Calculated properties

According to MACE-MPA-0+D3(BJ) (machine-learned potential), rocksalt strontium telluride (Fm-3m) has a ΔHf of -1.77 eV per atom. According to SCAN, orthorhombic Al2BiNi12Sb (Fmm2) (remark: doubtful: it includes the strain energy of another functional's geometry) has a mixing enthalpy with respect to Pmm2 Ni6AlBi and Pmm2 Ni6AlSb of 1.766 meV/atom. At the DFT (PBEsol) level, the (111) surface of Ag3Zn (Pm-3m) (11.5 Å film) shows a mean nearest-neighbor separation of 2.817 Å, a film thickness (nucleus to nucleus) of 9.236 Å and a shortest interatomic distance of 2.806 Å. According to PBE+D3, an ultrathin sheet of orthorhombic aluminum oxychloride (AlOCl) (Pmmn) (thickness of 3 layers) has a valence band maximum below the vacuum level of 7.85 eV. At the r2SCAN+rVV10 level, 6H-cadmium iodide (P-3m1) shows a calculated band-gap energy of 2.55 eV. Measurements on CdI2 (phase not stated) find a band gap of 3.48 eV. According to r2SCAN meta-GGA, trigonal ordered Cd0.5Zn0.5Te(11-20) surface (P3m1) (t_film = 4.4 Å) has a mean nearest-neighbor separation of 2.621 Å, a film thickness (nucleus to nucleus) of 2.920 Å and a shortest interatomic distance of 2.570 Å. According to DFT (PBEsol), xenotime YPO4 (I41/amd) (remark: doubtful) has a direction-averaged hole mass mh (harmonic mean) of 2.761 m₀. At the DFT (PBE) level, the point defect V_O[0] in delafossite copper indium oxide (periodic cell with 28 atoms) shows a maximum atomic displacement in the host lattice of 0.400 Å. At the DFT (PBE) level, the (110) surface of MoNiSi (F-43m) (9.9 Å film) shows an E_surf of 1.74 J/m². At the PET-MAD-S 1.6 (machine-learned potential) level, an ultrathin sheet of ordered ZrTe0.5Se1.5 (remark: doubtful: the cell and its end members may not have kept one structure) shows an alloy formation energy referenced to the corresponding ZrTe2 and ZrSe2 sheets of 3.236 meV/atom. At the r2SCAN meta-GGA level, vacancy-ordered double perovskite cesium zirconium chloride shows a ΔHf of -2.33 eV per atom. Experiment gives Cs2ZrCl6 (Fm-3m) a formation enthalpy of -1992 kJ/mol (298 K). At the DFT (PBE) level, monoclinic ordered Sc0.5In0.5N(010) surface (C2/m) (t_film = 8.2 Å) shows an E_vac − EF of 4.21 eV. At the DFT (PBEsol) level, the point defect Si_As (site 4 of 5) in trigonal As5Ga5InP (P3m1) (site fraction 1/15) (remark: doubtful) shows a substitutional energy of 1.11 eV. According to rSCAN, triclinic Nb2O8RuW (P-1) has a calculated band-gap energy of 0.00 eV. At the HSE06@PBE level, aluminum nitride (AlN) shows a calculated minimum direct energy gap of 5.393 eV. Experiment gives it a band gap of 6.0 eV (wurtzite, 300 K). According to DFT (PBEsol), rhombohedral InO6Sc2Y (R3) has an effective mass of electrons of 0.53 m₀. At the RPBE level, trigonal ordered Ga0.5Al0.5Bi(11-20) surface (P3m1) (t_film = 4.5 Å) shows a valence band maximum below the vacuum level of 4.60 eV. At the DFT-LDA level, monoclinic Cd2STe2Zn(010) surface (Cm) (t_film = 8.8 Å) shows an EA of 4.32 eV. At the DFT (PBEsol) level, Br substituting for N in rock-salt ThN (Fm-3m) (1 in 16) (remark: doubtful) shows a substitutional energy of 2.91 eV. At the DFT (PBEsol) level, the point defect V_Zr[0] (15-fold site) in monoclinic OP2Zr6 (C2/m) (27 atoms per supercell, pure elements as reference) shows a defect formation energy of 3.15 eV. According to revPBE, the (001) surface of FeB-type HfSi (Pnma) (5.2 Å film) (remark: doubtful: it includes the strain energy of another functional's geometry) has an E_surf of 2.18 J/m². According to DFT (PBE), monoclinic Al6AsP2Sb3 (Cm) has a mixing enthalpy with respect to Cm Al3PAs2 and Cm Al3PSb2 of 9.116 meV/atom. At the DFT (PBEsol) level, monoclinic Ga2In3Se2Te3 (C2/m) shows a density of states N(E) averaged over approximately EF ± 0.4 eV of 0.419 states/eV per atom. According to PBE+D3(BJ), monoclinic CuGaI4 (C2/m) has a calculated density of 5.805 g/cm3, a mean nearest-neighbor separation of 2.805 Å, a unit cell dimension a of 13.52 Å, a b of 3.977 Å, a c-axis length of 6.915 Å and a ∠(a, c) of the conventional cell of 99.44 degrees.